Simulation summary

tetragonal (P4mm) KNbO3(001) sandwiched between VO2-terminated SrVO3(001) electrodes under short-circuit conditions, 17 cation planes thick, ending in KO, cubic perovskite SrVO3 strained to fit the film, abrupt single-domain model, planes counted from the interface that the polarization points away from
functional: r2SCAN+rVV10
remark: not checked against measurements
density of states at the Fermi level in cation plane 13: 0.00015 per eV per cation
density of states at the Fermi level in cation plane 14: 0.021 per eV per cation
density of states at the Fermi level in cation plane 15: 0.00069 per eV per cation
density of states at the Fermi level in cation plane 16: 0.11 per eV per cation
density of states at the Fermi level in cation plane 17: 0.0034 per eV per cation

a shorted capacitor of tetragonal (P4mm) BaTiO3 (001) between Co-ended CoAl(001) electrodes, 17 cation planes thick, ending in TiO2, CsCl-type CoAl strained to fit the film, abrupt single-domain model, planes counted from the interface that the polarization points away from
functional: r2SCAN+rVV10
remark: not checked against measurements
density of states at the Fermi level in cation plane 13: 0.0076 per eV per cation
density of states at the Fermi level in cation plane 14: 0.00046 per eV per cation
density of states at the Fermi level in cation plane 15: 0.050 per eV per cation
density of states at the Fermi level in cation plane 16: 0.0094 per eV per cation
density of states at the Fermi level in cation plane 17: 0.27 per eV per cation